Mg2CdZn3S6 (Cm), Br substituting for S (next to 2 Cd and 2 Zn), 1 in 12 / r2SCAN+D3(BJ) (remark: doubtful: the moment doesn't fit the electron count, so bands are partly filled on this k-mesh) / total magnetic moment per cell: 0.889 μ_B / maximum spin magnetic moment on a single atom: 0.091 μ_B
Bi$_{2}$Te$_{3}$, two-dimensional crystal / MS1 / VBM depth below vacuum: 5.34 eV
LaCa$_{3}$Ge$_{2}$ (110) surface (Pmc2$_{1}$), slab thickness = 12.7 Å / HSE06 / DOS within ~0.2 eV of E$_{F}$: 0.363 states/eV per atom
MoV$_{2}$Ge$_{6}$ (C222) / HSEsol / DOS within ~0.4 eV of E$_{F}$: 0.326 states/eV per atom
RbLaSe2 (R-3m), (11-20) surface, 4.4 Å film / r2SCAN+D3(BJ) / calculated direct gap E$_{g}$,dir: 3.149 eV
Bi$_{2}$SrO$_{6}$ (P$\bar{3}$1m), bismuth-site hafnium ($\mathrm{Hf_{Bi}}$), site fraction 1/6 / PBEsol / total magnetic moment per cell: 1 μ_B / maximum spin magnetic moment on a single atom: 0.107 μ_B
Cd4ZnS3Se2 (Cm) / r2SCAN / cell length a: 13.83 angstrom / b-axis lattice constant: 4.134 angstrom / unit-cell parameter c: 10.20 angstrom
TaBa$_{2}$O$_{4}$ (001) surface (I4/mmm), slab thickness = 6.6 Å / HSE06 / DOS within ~0.2 eV of E$_{F}$: 0.270 states/eV per atom
AgZrHf (P4/nmm), silver-site lead ($\mathrm{Pb_{Ag}}$), site fraction 1/8 / r2SCAN+SOC / DOS within ~0.4 eV of E$_{F}$: 0.856 states/eV per atom
NiAl (P-3m1), In substituting for Al (next to 9 Al and 3 Ni), 1 in 27 / PBEsol / energy of substitution: 1.38 eV
Pt$_{5}$YAs (P4/mmm) / r2SCAN / cell length a: 4.077 angstrom / unit-cell parameter c: 7.168 angstrom
Ni$_{2}$TiSi$_{3}$ (I4/mmm), nickel-site zinc ($\mathrm{Zn_{Ni}}$) (5-fold site), site fraction 1/16 / r2SCAN / energy of substitution: 2.79 eV
PdPtCo$_{2}$Si$_{2}$ (P4mm) / OFR2 / DOS within ~0.4 eV of E$_{F}$: 0.852 states/eV per atom
SnPt$_{2}$Y$_{2}$ (100) surface (P4/mbm), slab thickness = 7.6 Å / r2SCAN+SOC / DOS within ~0.2 eV of E$_{F}$: 0.595 states/eV per atom
NbBi$_{3}$O$_{7}$ (C222$_{1}$), neutral bismuth antisite on the niobium site ($\mathrm{Bi_{Nb}}$), 44-atom host supercell / r2SCAN / avg. 1NN radial relaxation around the defect (+ outward, − inward): 0.093 angstrom / maximum atomic displacement in the host lattice: 0.227 angstrom
NiCu$_{5}$Pt$_{4}$Ir$_{4}$ (P1) / HISS / calculated band gap E$_{g}$: 0.00 eV
GaAgS$_{2}$ (010) surface (Pna2$_{1}$), slab thickness = 11.9 Å / GAM (remark: doubtful: it includes the strain energy of another functional's geometry) / surface energy γ: 0.33 J/m²
CrPS$_{3}$Te (C2/m), two-dimensional crystal, number of layers: 1 / HISS / magnetic moment: 0.50 μB/atom
CoRuZrSc (110) surface (F$\bar{4}$3m), slab thickness = 11.2 Å / LDA (remark: doubtful: it includes the strain energy of another functional's geometry) / surface energy γ: 2.20 J/m²
Zn$_{4}$HgSe$_{2}$S$_{2}$Te (Pm) / Stillinger-Weber (force field) / bulk modulus K: 83 GPa
Ga$_{3}$BN$_{3}$P (P3m1) / HSE06 / volume: 11.6 A^3/atom
Sn$_{3}$Cu$_{2}$Au (P6$_{3}$/mmc), neutral vacant gold site ($\mathrm{Va_{Au}}$), 36-atom supercell, elemental reference states / PET-OMat-S (machine-learned potential) / defect formation energy: 1.15 eV
Pb2CdS3 (Imm2), (100) surface, 4.2 Å film / SCAN+rVV10 / VBM depth below vacuum: 5.34 eV
Sn$_{2}$PbS$_{3}$ (P$\bar{3}$m1), lead-site antimony ($\mathrm{Sb_{Pb}}$), site fraction 1/4 / PBEsol (remark: doubtful) / energy of substitution: 1.30 eV
AlCo$_{2}$Zr$_{2}$ (100) surface (P4/mbm), slab thickness = 3.4 Å / HSE06 / WF: 3.25 eV
Co3N (P6322), S substituting for N, 1 in 6 / HSE06 (remark: doubtful: it includes the strain energy of another functional's geometry) / energy of substitution: -1.10 eV
HfTi2Si2 (P4/mbm), (100) surface, 10.3 Å film / HSE06 / WF: 3.92 eV
Hg$_{3}$CdSrBa (R3m) / PET-OMAD-S (machine-learned potential) / volume: 27.5 A^3/atom
PdPt$_{2}$Si$_{4}$ (R$\bar{3}$m), platinum-site iridium ($\mathrm{Ir_{Pt}}$), site fraction 1/8 / r2SCAN / energy of substitution: -0.15 eV
Mg$_{15}$Si (P$\bar{6}$m2), neutral vacant magnesium site ($\mathrm{Va_{Mg}}$) (site 2 of 5), 48-atom host supercell, Si-rich regime / TM (remark: doubtful: it includes the strain energy of another functional's geometry) / defect formation energy: 1.02 eV
Pd4Bi3 (I4/mmm) / PBEsol / cell length a: 3.519 angstrom / unit-cell parameter c: 22.11 angstrom / calculated density: 12.77 g/cm^3 / mean nearest-neighbour (NN) spacing: 2.921 angstrom / min. internuclear distance: 2.858 angstrom
Ca3AsP2 (P-62m) / LDA / calculated HOMO-LUMO gap: 0.120 eV